Simulation summary

Compound & Space group & Case & Theory & Remark & Surface energy [J/m^2] \\
\hline
Al₂GaAsSb₂(0 1 0) & Cm, no. 8 & 8.5 Å film & WC & doubtful: it includes the strain energy of another functional's geometry & 0.63 \\
Cs2SnZn2Te4 & C2/m & (010) surface, 6.7 Å film & r²SCAN+SOC & doubtful: it includes the strain energy of another functional's geometry & 0.28 \\
WNbTa₂C₃(11-20) & R3m, no. 160 & 7.7 Å film & HISS & doubtful: it includes the strain energy of another functional's geometry & 3.59 \\
Mg₃S₂Se(0 1 0) & Immm, no. 71 & 10.6 Å film & r²SCAN+D4 & doubtful: it includes the strain energy of another functional's geometry & 0.56 \\
HgMg₂Se₃(0 1 0) & Cc, no. 9 & 19.1 Å film & r²SCAN+SOC & doubtful: it includes the strain energy of another functional's geometry & 0.37 \\
AlInCu₂S₂Se₂(1 0 0) & C2, no. 5 & 13.8 Å film & r²SCAN+SOC & doubtful: it includes the strain energy of another functional's geometry & 0.95 \\
BaSrPtGe & R3m & (11-20) surface, 11.0 Å film & HSE12s & doubtful: it includes the strain energy of another functional's geometry & 0.59 \\
AlWTaTi(1 1 0) & P4mm, no. 99 & 4.6 Å film & HSE06 & doubtful: it includes the strain energy of another functional's geometry & 2.48 \\
plutonium oxyfluoride (PuOF) & P4/nmm, no. 129 & (1 0 0) facet, 5.9 Å film & SevenNet-0 (machine-learned potential) & - & 0.74 \\
Sr2PdCuAs4 & Amm2 & (010) surface, 11.0 Å film & PET-OMAD-S (machine-learned potential) & - & 0.75 \\
scheelite lutetium orthovanadate(1 0 1) & - & 9.0 Å film & SevenNet-0 (machine-learned potential) & - & 0.90 \\
SrZrPd2 & P4/mmm & (110) surface, 7.2 Å film & mBEEF & doubtful: it includes the strain energy of another functional's geometry & 0.80 \\
PdLa₃(1 0 0) & Pnma, no. 62 & 3.6 Å film & SevenNet-l3i5 (machine-learned potential) & - & 0.66 \\
Nb₄Ti(1 0 0) & C2/m, no. 12 & 6.7 Å film & optB88-vdW & - & 2.43 \\
Ag₅Se₂S(1 0 0) & Imm2, no. 44 & 8.8 Å film & r2SCAN & doubtful: it includes the strain energy of another functional's geometry & 0.24 \\
SnCuAg(1 0 0) & I4/mmm, no. 139 & 8.2 Å film & BEEF-vdW & doubtful: it includes the strain energy of another functional's geometry & 0.66 \\
CuAu₂Y₃Mg₃(10-10) & P-62m, no. 189 & 6.5 Å film & WC & doubtful: it includes the strain energy of another functional's geometry & 1.49 \\
Cd₂RaP₂(11-20) & P-3m1, no. 164 & 4.4 Å film & HSE06 & - & 0.54 \\
BaCaSn & Pnma & (001) surface, 9.6 Å film & PBEsol+D3(BJ) & doubtful: it includes the strain energy of another functional's geometry & 0.92 \\
Ti₂Te(1 0 0) & I4/mmm, no. 139 & 8.7 Å film & mBEEF & doubtful: it includes the strain energy of another functional's geometry & 1.40 \\
AgBSe₂(1 1 0) & I-42d, no. 122 & 4.0 Å film & PBEsol & - & 0.21 \\
Fe₂Na₂OSe₂(1 0 0) & I4/mmm, no. 139 & 4.0 Å film & PET-OMat-S (machine-learned potential) & - & 0.53 \\
B2 GaRh(1 1 0) & Pm-3m, no. 221 & 10.6 Å film & MACE-MPA-0 (machine-learned potential) & - & 1.17 \\
InPd₂SrSi(1 0 0) & P4/nmm, no. 129 & 6.5 Å film & PBEsol & - & 0.98 \\